Relaxed structures from a DFT study of Ru substituting for Si at the coincidence interface of Si-terminated CoSi2(111) with Ru(0001)

They can include metastable forms and reference structures, such as a clean host or a free molecule. Learned potentials proposed many of the starting structures, and made any amorphous part.

A slab (Co35Ru53Si69), relaxed in r2SCAN with the first 34 atoms held:
157
Lattice="9.3964 3.255 0 -7.5171 6.51 0 0 0 34.78" pbc="T T F"
Ru 3.912 2.855 12.574
Ru 2.38 4.944 12.574
Ru 4.955 5.226 12.574
Ru -1.651 2.217 12.725
Ru 1.214 2.445 12.683
Ru 6.659 3.095 12.683
Ru -4.788 6.826 12.725
Ru 0.772 7.237 12.725
Ru 3.374 7.486 12.683
Ru -3.25 4.467 12.837
Ru -0.377 4.727 12.837
Ru -2.039 7.086 12.837
Ru 9.387 3.257 13.3
Si -0.111 2.362 14.631
Si -5.432 5.419 14.631
Si -1.889 5.427 14.641
Si -0.124 8.499 14.631
Si 3.792 1.951 14.658
Si 1.656 5.5 14.658
Si 5.798 5.575 14.658
Co 3.749 4.342 14.96
Co 1.771 1.116 15.12
Co 7.531 4.242 15.12
Co 1.944 7.668 15.12
Co -3.706 4.341 15.526
Co -0.04 4.396 15.526
Co -1.921 7.544 15.526
Si 1.897 3.27 16.08
Si 5.603 3.274 16.08
Si 9.387 3.257 16.092
Si 3.747 6.482 16.08
Si -1.857 3.215 16.226
Si -3.821 6.505 16.226
Si 0.011 6.56 16.226
Ru 1.298 0.908 6.505
Ru -3.038 2.942 6.518
Ru -0.306 3.17 6.52
Ru 2.449 3.412 6.504
Ru 5.206 3.676 6.504
Ru 7.95 3.932 6.505
Ru -4.63 5.183 6.52
Ru -1.886 5.424 6.523
Ru 0.841 5.671 6.517
Ru 3.6 5.933 6.504
Ru -3.463 7.665 6.517
Ru -0.722 7.923 6.519
Ru 2.006 8.181 6.505
Ru -1.592 2.255 8.54
Ru 1.123 2.482 8.517
Ru 3.912 2.736 8.514
Ru 6.674 2.994 8.517
Ru 9.387 3.256 8.534
Ru 2.28 5.003 8.514
Ru 5.059 5.282 8.514
Ru -4.779 6.754 8.54
Ru 0.709 7.266 8.539
Ru 3.455 7.546 8.518
Ru -3.184 4.534 8.562
Ru -0.466 4.75 8.563
Ru -2.012 6.995 8.562
Ru 2.43 3.394 10.542
Ru 5.231 3.674 10.543
Ru 3.588 5.96 10.543
Ru -3.04 2.961 10.634
Ru 0.824 5.664 10.635
Ru -3.447 7.659 10.634
Ru 1.266 0.893 10.661
Ru -0.296 3.168 10.682
Ru 7.978 3.916 10.662
Ru -4.642 5.178 10.682
Ru -1.888 5.428 10.723
Ru -0.728 7.937 10.682
Ru 2.003 8.217 10.661
Si 3.748 4.344 17.509
Si 1.848 1.096 17.562
Si 7.507 4.316 17.559
Si 1.887 7.608 17.564
Si -3.766 4.335 17.751
Si -0.009 4.345 17.756
Si -1.894 7.597 17.756
Co 1.916 3.245 18.363
Co 5.612 3.305 18.366
Co 9.384 3.255 18.357
Co 3.715 6.479 18.367
Co -1.882 3.206 18.473
Co -3.81 6.529 18.472
Co 0.024 6.537 18.479
Si 0.03 2.153 19.178
Si 3.763 2.194 19.2
Si -5.678 5.403 19.178
Si -1.892 5.424 19.217
Si 1.882 5.398 19.204
Si 5.601 5.431 19.2
Si -0.018 8.723 19.181
Si 1.878 3.257 20.698
Si 5.632 3.264 20.701
Si 3.742 6.504 20.7
Si 1.868 9.759 20.688
Si -1.886 3.254 20.757
Si -3.761 6.509 20.758
Si -0.007 6.51 20.765
Co 0.006 2.156 21.471
Co 3.752 2.178 21.491
Co -5.652 5.422 21.471
Co -1.877 5.425 21.516
Co 1.868 5.422 21.508
Co 5.621 5.427 21.495
Co -0.012 8.682 21.487
Si 1.875 1.079 22.247
Si -3.78 4.337 22.249
Si 3.757 4.334 22.248
Si 7.513 4.351 22.24
Si 1.884 7.607 22.247
Si -0.001 4.307 22.253
Si -1.904 7.608 22.254
Si -0.008 2.174 23.792
Si 3.769 2.165 23.805
Si -5.657 5.41 23.792
Si -1.895 5.415 23.797
Si 1.882 5.415 23.795
Si 5.629 5.424 23.796
Si -0.006 8.691 23.781
Co 1.876 1.078 24.541
Co -3.753 4.341 24.549
Co 3.744 4.35 24.548
Co 7.505 4.324 24.541
Co -0.005 4.334 24.57
Co -1.879 7.591 24.572
Co 1.866 7.589 24.567
Si 0.007 0.014 25.325
Si -1.889 3.225 25.337
Si 1.886 3.227 25.331
Si 5.615 3.268 25.334
Si -3.784 6.508 25.338
Si 3.776 6.519 25.337
Ru -0.006 6.504 25.372
Si 7.505 4.328 26.847
Si 1.876 1.078 26.858
Si -3.752 4.333 26.851
Si -0.004 4.314 26.897
Si 3.75 4.346 26.853
Si -1.901 7.598 26.898
Si 1.892 7.599 26.895
Co -1.879 3.245 27.628
Co 5.627 3.249 27.625
Co 1.878 3.258 27.617
Co -3.756 6.499 27.625
Co 3.754 6.513 27.628
Co 1.865 9.758 27.611
Co -0.004 6.504 27.665
Si 0.005 2.153 28.283
Si 3.736 2.165 28.288
Si -5.64 5.44 28.286
Si -1.897 5.41 28.322
Si 1.887 5.417 28.32
Si 5.631 5.423 28.283
Si -0.011 8.692 28.316

A slab (Co35Ru53Si69), relaxed in r2SCAN with the first 34 atoms held:
157
Lattice="9.3964 3.255 0 -7.5171 6.51 0 0 0 34.78" pbc="T T F"
Ru 3.912 2.855 12.574
Ru 2.38 4.944 12.574
Ru 4.955 5.226 12.574
Ru -1.651 2.217 12.725
Ru 1.214 2.445 12.683
Ru 6.659 3.095 12.683
Ru -4.788 6.826 12.725
Ru 0.772 7.237 12.725
Ru 3.374 7.486 12.683
Ru -3.25 4.467 12.837
Ru -0.377 4.727 12.837
Ru -2.039 7.086 12.837
Ru 9.387 3.257 13.3
Si -0.111 2.362 14.631
Si -5.432 5.419 14.631
Si -1.889 5.427 14.641
Si -0.124 8.499 14.631
Si 3.792 1.951 14.658
Si 1.656 5.5 14.658
Si 5.798 5.575 14.658
Co 3.749 4.342 14.96
Co 1.771 1.116 15.12
Co 7.531 4.242 15.12
Co 1.944 7.668 15.12
Co -3.706 4.341 15.526
Co -0.04 4.396 15.526
Co -1.921 7.544 15.526
Si 1.897 3.27 16.08
Si 5.603 3.274 16.08
Si 9.387 3.257 16.092
Si 3.747 6.482 16.08
Si -1.857 3.215 16.226
Si -3.821 6.505 16.226
Si 0.011 6.56 16.226
Ru 1.298 0.908 6.505
Ru -3.038 2.942 6.517
Ru -0.306 3.17 6.52
Ru 2.449 3.412 6.504
Ru 5.206 3.676 6.503
Ru 7.95 3.931 6.504
Ru -4.631 5.183 6.52
Ru -1.886 5.424 6.522
Ru 0.841 5.671 6.517
Ru 3.6 5.933 6.504
Ru -3.463 7.665 6.517
Ru -0.722 7.922 6.518
Ru 2.006 8.181 6.504
Ru -1.592 2.255 8.54
Ru 1.123 2.482 8.517
Ru 3.912 2.736 8.514
Ru 6.674 2.993 8.517
Ru 9.388 3.256 8.533
Ru 2.28 5.003 8.514
Ru 5.059 5.282 8.514
Ru -4.779 6.754 8.539
Ru 0.709 7.266 8.539
Ru 3.455 7.546 8.518
Ru -3.184 4.534 8.562
Ru -0.466 4.75 8.562
Ru -2.012 6.995 8.561
Ru 2.43 3.394 10.542
Ru 5.231 3.674 10.542
Ru 3.588 5.96 10.542
Ru -3.04 2.961 10.634
Ru 0.824 5.664 10.634
Ru -3.447 7.659 10.634
Ru 1.266 0.893 10.66
Ru -0.296 3.168 10.681
Ru 7.978 3.916 10.661
Ru -4.642 5.178 10.681
Ru -1.888 5.429 10.722
Ru -0.728 7.937 10.682
Ru 2.003 8.217 10.661
Si 3.748 4.342 17.511
Si 1.848 1.095 17.563
Si 7.512 4.317 17.562
Si 1.889 7.609 17.562
Si -3.766 4.334 17.753
Si -0.009 4.344 17.753
Si -1.891 7.596 17.757
Co 1.913 3.243 18.362
Co 5.618 3.305 18.362
Co 9.386 3.252 18.361
Co 3.713 6.476 18.367
Co -1.884 3.21 18.474
Co -3.809 6.526 18.469
Co 0.027 6.538 18.476
Si 0.026 2.154 19.179
Si 3.766 2.193 19.19
Si -5.678 5.399 19.182
Si -1.889 5.425 19.221
Si 1.879 5.396 19.202
Si 5.6 5.431 19.205
Si -0.019 8.72 19.188
Si 1.886 3.243 20.692
Si 5.635 3.267 20.693
Si 3.743 6.507 20.701
Si 1.861 9.754 20.693
Si -1.885 3.258 20.761
Si -3.774 6.5 20.75
Si -0.005 6.505 20.763
Co 0.007 2.154 21.473
Co 3.774 2.166 21.475
Co -5.66 5.417 21.483
Co -1.895 5.438 21.518
Co 1.878 5.407 21.499
Co 5.62 5.426 21.499
Co -0.022 8.681 21.495
Si -0.008 4.328 22.232
Si 7.511 4.34 22.244
Si 1.865 7.587 22.246
Si 1.869 1.069 22.252
Si -3.778 4.336 22.261
Si 3.755 4.349 22.264
Si -1.873 7.593 22.319
Si 3.752 2.184 23.673
Si 0.014 2.145 23.775
Si -5.653 5.43 23.793
Si -1.907 5.431 23.803
Si 1.876 5.426 23.799
Si 5.631 5.409 23.802
Si 0.001 8.666 23.795
Co -0.046 4.327 24.521
Co 7.541 4.341 24.547
Co 1.893 1.072 24.566
Co -3.785 4.313 24.568
Co 3.762 4.346 24.581
Co 1.879 7.589 24.552
Co -1.879 7.595 24.652
Si 1.751 3.33 25.323
Si 0 6.494 25.291
Si -1.904 3.236 25.351
Si 5.748 3.276 25.36
Si -3.709 6.391 25.387
Si -7.503 6.504 25.352
Si 3.735 6.51 25.371
Ru 3.688 2.204 26.061
Si -0.085 4.361 26.85
Si -3.791 4.328 26.897
Si 7.511 4.298 26.88
Si 1.814 7.605 26.853
Si 1.804 1.06 26.97
Si 3.718 4.458 26.957
Co -0.222 6.605 27.536
Co -1.927 3.192 27.641
Co 5.606 3.152 27.637
Co 1.826 3.317 27.631
Co -7.499 6.495 27.669
Co -3.664 6.574 27.661
Co 3.69 6.557 27.684
Si 1.679 5.517 28.25
Si -0.039 2.193 28.291
Si -1.938 5.312 28.302
Si 5.619 5.334 28.298
Si -5.535 5.484 28.331
Si 0.022 8.737 28.306
Si 3.678 2.215 28.549
